tetragonal CuAu2In (P4/mmm) by DFT (PBEsol) → elastic tensor component C13 135.8 GPa, elastic tensor component C33 158.8 GPa, elastic tensor component C44 49.03 GPa, Poisson's ratio (Hill) 0.413, longitudinal wave velocity of the polycrystalline aggregate 3.459 km/s, speed of sound (shear waves, polycrystal) 1.335 km/s
rhombohedral AuVS2 (R-3m) by DFT (PBEsol) → elastic tensor component C13 93.07 GPa, elastic tensor component C33 388.7 GPa, elastic tensor component C44 32.70 GPa, Poisson's ratio (Hill) 0.299, longitudinal wave velocity of the polycrystalline aggregate 4.839 km/s, speed of sound (shear waves, polycrystal) 2.591 km/s
trigonal SrGaSb (P3m1) by BEEF-vdW → elastic tensor component C13 23.92 GPa, elastic tensor component C33 42.16 GPa, elastic tensor component C44 24.47 GPa, Poisson's ratio (Hill) 0.285, longitudinal wave velocity of the polycrystalline aggregate 3.290 km/s, speed of sound (shear waves, polycrystal) 1.803 km/s
tetragonal Ga2GeSe (I-42d) by DFT (PBEsol) → elastic tensor component C13 41.48 GPa, elastic tensor component C33 88.87 GPa, elastic tensor component C44 40.67 GPa, Poisson's ratio (Hill) 0.264, longitudinal wave velocity of the polycrystalline aggregate 4.422 km/s, speed of sound (shear waves, polycrystal) 2.506 km/s
tetragonal CoPdNi2 (P4/mmm) by HSE06 hybrid DFT (remark: doubtful: it relaxed to a cell whose proportions differ from the given one's by over 8%) → elastic tensor component C13 93.98 GPa, elastic tensor component C33 198.2 GPa, elastic tensor component C44 69.11 GPa, largest atomic spin magnetic moment 2.527 Bohr magnetons, Poisson's ratio (Hill) 0.329, longitudinal wave velocity of the polycrystalline aggregate 4.935 km/s
hexagonal WTiGe2 (P-6m2) by DFT (PBEsol) → elastic tensor component C13 140.6 GPa, elastic tensor component C33 311.0 GPa, elastic tensor component C44 126.1 GPa, intraband plasma frequency ωp (isotropic average) 4.882 eV, intraband plasma energy for polarisation parallel to the basal plane 5.420 eV, bare c-axis plasma frequency ωp,c 3.569 eV
tetragonal RePt3 (I4/mmm) by HISS → elastic tensor component C13 262.1 GPa, elastic tensor component C33 502.3 GPa, elastic tensor component C44 206.0 GPa, Poisson's ratio (Hill) 0.296, longitudinal wave velocity of the polycrystalline aggregate 5.075 km/s, speed of sound (shear waves, polycrystal) 2.734 km/s
rhombohedral SrSnSe2 (R-3m) by r2SCAN meta-GGA → elastic tensor component C13 36.73 GPa, elastic tensor component C33 76.45 GPa, elastic tensor component C44 39.92 GPa, Poisson's ratio (Hill) 0.259, longitudinal wave velocity of the polycrystalline aggregate 4.092 km/s, speed of sound (shear waves, polycrystal) 2.335 km/s
BaCa2I6 (R-3m) by rVV10 → elastic tensor component C13 10.29 GPa, elastic tensor component C33 20.96 GPa, elastic tensor component C44 6.64 GPa, Poisson's ratio (Hill) 0.299
tetragonal Zr2Sn (I4/mmm) by HSE06 hybrid DFT → elastic tensor component C13 73.90 GPa, elastic tensor component C33 182.9 GPa, elastic tensor component C44 84.39 GPa, Poisson's ratio (Hill) 0.265
trigonal ordered Cd0.25Hg0.25Zn0.5S (P3m1) by DFT (PBEsol) → elastic tensor component C13 47.97 GPa, elastic tensor component C33 128.8 GPa, elastic tensor component C44 18.82 GPa, Poisson's ratio (Hill) 0.350, longitudinal wave velocity of the polycrystalline aggregate 4.229 km/s, speed of sound (shear waves, polycrystal) 2.034 km/s
tetragonal Li2TlAlSe4 (I-4) by vdW-DF-C09 → elastic tensor component C13 30.23 GPa, elastic tensor component C33 47.77 GPa, elastic tensor component C44 19.50 GPa, Poisson's ratio (Hill) 0.331, longitudinal wave velocity of the polycrystalline aggregate 3.306 km/s, speed of sound (shear waves, polycrystal) 1.662 km/s
rhombohedral SnZrCl6 (R-3) by AM05 → elastic tensor component C13 8.04 GPa, elastic tensor component C33 25.53 GPa, elastic tensor component C44 14.42 GPa, Poisson's ratio (Hill) 0.146, longitudinal wave velocity of the polycrystalline aggregate 2.675 km/s, speed of sound (shear waves, polycrystal) 1.723 km/s
rhombohedral ThOHCl (R-3m) by vdW-DF2 → elastic tensor component C13 13.44 GPa, elastic tensor component C33 41.30 GPa, elastic tensor component C44 9.97 GPa, Poisson's ratio (Hill) 0.255
tetragonal KBe4As3 (P4/mmm) by DFT (PBEsol) → elastic tensor component C13 20.16 GPa, elastic tensor component C33 71.60 GPa, elastic tensor component C44 22.44 GPa, Poisson's ratio (Hill) 0.236, longitudinal wave velocity of the polycrystalline aggregate 4.938 km/s, speed of sound (shear waves, polycrystal) 2.902 km/s
rhombohedral LiLaTe2 (R-3m) by DFT (PBEsol) → elastic tensor component C13 22.47 GPa, elastic tensor component C33 47.49 GPa, elastic tensor component C44 15.44 GPa, Poisson's ratio (Hill) 0.284, longitudinal wave velocity of the polycrystalline aggregate 3.206 km/s, speed of sound (shear waves, polycrystal) 1.761 km/s
hexagonal YFI2 (P63/mmc) by vdW-DF3-opt1 → elastic tensor component C13 8.98 GPa, elastic tensor component C33 30.17 GPa, elastic tensor component C44 7.44 GPa, Poisson's ratio (Hill) 0.279
tetragonal Ag2ZnZrTe4 (I-4) by DFT (PBEsol) → elastic tensor component C13 43.98 GPa, elastic tensor component C33 59.62 GPa, elastic tensor component C44 9.22 GPa, Poisson's ratio (Hill) 0.416, longitudinal wave velocity of the polycrystalline aggregate 3.176 km/s, speed of sound (shear waves, polycrystal) 1.203 km/s
rhombohedral ScAsO3 (R3m) by DFT (PBEsol) → elastic tensor component C13 54.80 GPa, elastic tensor component C33 94.05 GPa, elastic tensor component C44 22.34 GPa, Poisson's ratio (Hill) 0.346, longitudinal wave velocity of the polycrystalline aggregate 5.828 km/s, speed of sound (shear waves, polycrystal) 2.825 km/s
tetragonal HfPdCu (I4mm) by DFT (PBEsol) → elastic tensor component C13 121.2 GPa, elastic tensor component C33 310.0 GPa, elastic tensor component C44 68.23 GPa, intraband plasma frequency ωp (isotropic average) 4.385 eV, intraband plasma energy for polarisation parallel to the basal plane 4.629 eV, bare c-axis plasma frequency ωp,c 3.850 eV
tetragonal Zr2WIn (P4/mmm) by HISS → elastic tensor component C13 101.0 GPa, elastic tensor component C33 177.0 GPa, elastic tensor component C44 36.76 GPa, Poisson's ratio (Hill) 0.337, longitudinal wave velocity of the polycrystalline aggregate 4.578 km/s, speed of sound (shear waves, polycrystal) 2.269 km/s
tetragonal CdInAlSe4 (I-4) by DFT (PBEsol) → elastic tensor component C13 27.97 GPa, elastic tensor component C33 44.36 GPa, elastic tensor component C44 25.80 GPa, Poisson's ratio (Hill) 0.281, longitudinal wave velocity of the polycrystalline aggregate 3.295 km/s, speed of sound (shear waves, polycrystal) 1.818 km/s
hexagonal TiAgZn (P-6m2) by HSE06 hybrid DFT → elastic tensor component C13 59.51 GPa, elastic tensor component C33 206.9 GPa, elastic tensor component C44 14.97 GPa, Poisson's ratio (Hill) 0.344, longitudinal wave velocity of the polycrystalline aggregate 4.609 km/s, speed of sound (shear waves, polycrystal) 2.246 km/s
rhombohedral ScGaCO (R-3m) by DFT (PBEsol) → elastic tensor component C13 99.69 GPa, elastic tensor component C33 293.2 GPa, elastic tensor component C44 88.38 GPa, Poisson's ratio (Hill) 0.242, longitudinal wave velocity of the polycrystalline aggregate 8.010 km/s, speed of sound (shear waves, polycrystal) 4.671 km/s